Calculated properties

compound & symmetry & case & functional & remark & surface energy [J/m2] \\
\hline
Ba2PI (11-20) & R-3m & film thickness 4.7 Å & r²SCAN+SOC & doubtful: it includes the strain energy of another functional's geometry & 0.46 \\
Sc3Pt2In & P4/mmm & (101) surface, 12.6 Å film & PET-OMat-S (machine-learned potential) & - & 1.33 \\
Pd8Te (1 1 0) & I4/mmm & film thickness 11.7 Å & PBEsol & - & 1.88 \\
ZnWO4 (0 1 0) & P21/c & film thickness 7.0 Å & PBEsol & - & 0.57 \\
Zr3Fe2Cu (1 1 0) & P4/mmm & film thickness 6.6 Å & r²SCAN & - & 1.93 \\
Hf3Au2CuAl3 (10-10) & P-62m & film thickness 5.8 Å & r²SCAN & - & 2.05 \\
TaNb2 (0 0 1) & I4/mmm & film thickness 19.7 Å & LDA & doubtful: it includes the strain energy of another functional's geometry & 2.61 \\
YNi4Sn6 (0 0 1) & I-42m & film thickness 4.6 Å & PET-OMat-S (machine-learned potential) & - & 0.79 \\
AcGaF6 (11-20) & R-3m & film thickness 3.6 Å & PET-MAD-S 1.6 (machine-learned potential) & - & 0.55 \\
ZrInSb2 (0 1 0) & Amm2 & film thickness 7.9 Å & r²SCAN & - & 0.82 \\
Co2Pd2Ni5 (1 0 0) & C2/m & film thickness 20.5 Å & r²SCAN & - & 2.60 \\
AuCu5 (1 0 0) & Cmmm & film thickness 5.5 Å & PET-OMat-S (machine-learned potential) & - & 1.45 \\